{"formula": "low-density amorphous structure of InGaZnO4 at 5.53 grams per cubic centimetre", "case": "In atom (bonded to 6 O; to 5 O without the defect; 3.92 Å from the defect) at interstitial H (charge -1; as H on metal; nearest metals Zn at 1.6 Å, Zn at 1.7 Å, Zn at 2.5 Å, Zn at 2.9 Å and Zn at 3.1 Å)", "xc": "HSE06 on r2SCAN geometries", "remark": "such values missed their lab check, which had only other elements; a learned potential made the glass; usually not the lowest form at this charge; includes a lasting rearrangement of the glass; the sign means little, as η is near 1", "¹¹⁵In nuclear quadrupole coupling constant (C_Q) [MHz]": -113}